First-principles data

An O atom (bonded to 3 Hf at 2.03 to 2.26 Å; 4.9 Å into the amorphous HfO2 from the interface) in a stack of a-HfO2 on monolayer WSe2 was studied in HSE06 ΔSCF on HSE06+D3(BJ) geometries (remark: atoms' shifts narrowly missed their lab check; one small model of the interface), where its core-level O 1s binding-energy shift (relative to the mean line inside the amorphous HfO2) equals -0.30 eV.
Within optB86b-vdW on r2SCAN geometries, Ag migration by the vacancy mechanism in CoSi2 [Fm-3m] (on Si's site, paired with a vacancy of Si) (remark: not checked against measurements; a structure wasn't relaxed in its final electronic state; an upper bound; activation energies built on it missed their lab check) is found to have a migration barrier (in all three dimensions) of 1.44 eV and a top of the highest hop in which the guest moves (above the lowest guest-vacancy pair) of 1.26 eV.
An ordered monolayer of the phosphonic acid C2H7O3P (R-PO(OH)2 → RPO3H* + ½ H2, R = ethyl) on bare Cu(100) substrate was studied in BEEF-vdW on rev-vdW-DF2 geometries (remark: not checked against measurements; a small difference, which magnifies errors), where its reaction energy per added molecule (on going from 3.94 to 4.51 per nm², negative if favourable) equals -0.9 eV.
Within r2SCAN ΔSCF on r2SCAN+rVV10 geometries, a Si atom (in H5Si2; bonded to 2 H and Si, and to O of the surface) of reacted Si2H6 (split into H5Si2 (on O) and H (on Si)) on dried amorphous SiO2, with strained, exposed Si and 1.4 free OH per nm² (coverage 0.69 per nm²) (remark: its lab check passed, but had no case like this; one small patch, and a learned potential made the glass; the surface is metastable, as it has a lower form; other products may be lower) is found to have a core-level Si 2p3/2 binding energy (from the vacuum level of the adsorbate-free surface, calibrated to one measured line) of 106.67 eV, a core-level Si 2p3/2 binding-energy shift (relative to the substrate's own line) of -2.14 eV, an initial-state part of the Si 2p3/2 shift (relative to the substrate's own line) of -1.77 eV and a final-state (screening) part of the Si 2p3/2 shift (relative to the substrate's own line) of -0.37 eV.
the reaction Mo(NH2)Cl5* → Mo(NH2)Cl4* + Cl* on Mo/N-terminated β-Mo2N(001) was studied in rev-vdW-DF2, where its Mo-Cl distance in the transition state (breaking bond) equals 3.07 Å, its magnitude of the transition state's imaginary frequency (rigid slab) equals 81 cm-1, its net Bader charge on the adsorbate in the transition state equals -1.37 e and its zero-point correction to the forward barrier equals -0.03 eV.
Within LAK on r2SCAN geometries, a Zn atom (bonded to 4 O; 3.84 Å from the defect) at an O vacancy (charge +2; the missing O was bonded to 2 In and 1 Ga; nearest metals In at 2.1 Å, In at 2.5 Å, Ga at 2.6 Å, Ga at 3.2 Å and Zn at 3.6 Å) in low-density a-InGaZnO4 (ρ = 5.53 g/cm³) (remark: such values missed their lab check; a learned potential made the glass; includes a lasting rearrangement of the glass; the sign means little, as η is near 1) is found to have a quadrupole coupling C_Q of ⁶⁷Zn of 17.6 MHz.
the gas-phase reaction SnCl3(NEtMe) → SnHCl3 + MeN=CHMe was studied in transition-state theory on CCSD(T)//PBE0-D3(BJ) (remark: not checked against measurements), where its log10 of the high-pressure rate constant in s⁻¹ (200 °C) equals -12.0, its log10 of the high-pressure rate constant in s⁻¹ (300 °C) equals -7.6 and its log10 of the high-pressure rate constant in s⁻¹ (400 °C) equals -4.5.
Within transition-state theory on rev-vdW-DF2//r2SCAN+rVV10, the reaction HfCp(NMe2)3 → C11H22HfN3* + H* (by C-H scission; HfCp(NMe2)3 = (cyclopentadienyl)tris(dimethylamido)hafnium) at a full inhibitor layer of butanoic acid (bound by nPrCOOH → C4H7O2* + ½ H2; 6.3 per nm²) on clean ruthenium (0001) surface (1.57 nm² cell, gas at 10 Pa) (remark: not checked against measurements; a surface atom is drawn up, over an unknown barrier; from a constrained structure, not a true saddle; the final products' energy is unknown; with estimated vibrations) is found to have a log10 of the net rate per site in s⁻¹, ignoring competing reactions (150 °C) of -97.1, a log10 of the net rate per site in s⁻¹, ignoring competing reactions (250 °C) of -79.9 and a log10 of the net rate per site in s⁻¹, ignoring competing reactions (350 °C) of -68.1.